{"compound": "NH3* + O* → NH2* + OH* step on the (111) surface of Pt", "method": "rev-vdW-DF2", "remark": "the saddle is mainly another motion than the bond's breaking", "N-H bond length in the transition state (breaking bond) [Å]": 2.71, "r(H···O) of the newly forming bond in the transition structure [Å]": 0.98, "ν_imag of the transition state (magnitude, slab frozen) [cm⁻¹]": 340, "transition-state net Bader charge of the adsorbate [e]": -0.54, "ZPE correction to the forward barrier [eV]": -0.12}
{"compound": "decomposition of surface-bound N2H4 to surface-bound NH2NH and H on Rh(211) with 5.6 coadsorbed Cl atoms per nm²", "system": "in-plane cell area 1.07 nm²", "method": "rev-vdW-DF2", "remark": "the layer rearranges into a higher form than its reference, and a lower one may exist", "N-H bond length in the transition state (breaking bond) [Å]": 1.66, "ν_imag of the transition state (magnitude, slab frozen) [cm⁻¹]": 644, "transition-state net Bader charge of the adsorbate [e]": 0.06, "ZPE correction to the forward barrier [eV]": -0.25}
{"compound": "the reaction NH3* → NH2* + H* on Ir(111) precovered with 1.9 CH2CHCH2 per nm²", "system": "1.03 nm² cell", "method": "rev-vdW-DF2", "N-H bond length in the transition state (breaking bond) [Å]": 1.64, "ν_imag of the transition state (magnitude, slab frozen) [cm⁻¹]": 793, "transition-state net Bader charge of the adsorbate [e]": -0.14, "ZPE correction to the forward barrier [eV]": -0.23}
{"compound": "decomposition of the NH adsorbate to H and N adatoms on mixed Al/Ru-terminated RuAl(110)", "method": "rev-vdW-DF2", "N-H bond length in the transition state (breaking bond) [Å]": 1.48, "ν_imag of the transition state (magnitude, slab frozen) [cm⁻¹]": 1161, "transition-state net Bader charge of the adsorbate [e]": -1.06, "ZPE correction to the forward barrier [eV]": -0.17}
{"compound": "the reaction Ta(CH3O)4(NH2)* → Ta(CH3O)4(NH)* + H* on N-terminated ε-TaN(10-11)", "method": "rev-vdW-DF2", "N-H bond length in the transition state (breaking bond) [Å]": 1.47, "ν_imag of the transition state (magnitude, slab frozen) [cm⁻¹]": 1384, "transition-state net Bader charge of the adsorbate [e]": -0.99, "ZPE correction to the forward barrier [eV]": -0.21}